Simulation summary

interstitial H near the interface of amorphous SiO2 on β-Ga2O3(-201), 1.6 Å into the amorphous SiO2 from interface 2, bonded to 1 O at charge +1, bonded to 1 Ga at charge -1 | TASK (remark: one site in one model; a metastable level in HSE06; the H stays a proton, with its electrons on the stack's own atoms; the same calculation in HSE06 missed its lab check) | ε(0/-1) − E_VBM(β-Ga₂O₃): 0.80 eV
Sn on Ga's site with added H near the interface of amorphous Al2O3 on β-Ga2O3(-201), β-Ga₂O₃, d = 0.5 Å from interface 1 | r2SCAN (remark: one site in one model; a metastable level in HSE06; includes a wider rearrangement of the stack; the same calculation in HSE06 missed its lab check) | ε(+1/0) − E_VBM(β-Ga₂O₃): 1.50 eV